MnBa$_{3}$Sb$_{2}$O$_{6}$ in P$\bar{3}$m1 (at 3 GPa) was studied in PBEsol+DMFT, where its maximum long-time d-shell magnetic moment in the paramagnetic phase equals 4.737 μB and its instantaneous d-shell moment (maximum over sites) equals 4.766 μB. Within DFT-r2SCAN, Sn$_{6}$ScMg in P4/mmm (remark: doubtful) is found to have a near-Fermi-level density of states (DOS, window half-width ≈ 0.2 eV) of 0.393 states/eV per atom. PtNiNb in Pma2 (on the lattice of NbCuNi) was studied in DFT-HSE06, where its near-Fermi-level density of states (DOS, window half-width ≈ 0.4 eV) equals 0.836 states/eV per atom. Within DFT-PBEsol, Al$_{6}$CoWNb in P2 is found to have a near-Fermi-level density of states (DOS, window half-width ≈ 0.2 eV) of 0.517 states/eV per atom. Within WC, RuLiO$_{3}$ in R$\bar{3}$c is found to have a near-Fermi-level density of states (DOS, window half-width ≈ 0.4 eV) of 0.614 states/eV per atom. AlZnCo$_{2}$Rh$_{2}$Ti$_{2}$ in Pmmm was studied in DFT-PBEsol, where its cell volume per atom equals 12.8 Å^3/atom. Within MACE-MPA-0 (machine-learned potential), AgIn3P2Se2 in P-4m2 is found to have a cell volume per atom of 27.8 Å^3/atom. Within DFT-PBEsol, Ag4Bi in C2/m is found to have an elastic-constant Debye temperature T$_{D}$ of 166.8 K.